First-principles data

Q: What does scalar-relativistic PBE0 give for the isolated neutral In–Ba diatomic system (lowest electronic state found, relative to the separated-atom limit) (remark: not checked against measurements)?
A: The E$_{int}$ at R = 0.35 Å is 9804.2 eV, the E$_{int}$ at R = 0.4 Å is 6859.8 eV, the E$_{int}$ at R = 0.45 Å is 4933.3 eV, the E$_{int}$ at R = 0.5 Å is 3635.2 eV, the E$_{int}$ at R = 0.6 Å is 2025.6 eV and the E$_{int}$ at R = 0.7 Å is 1196.7 eV.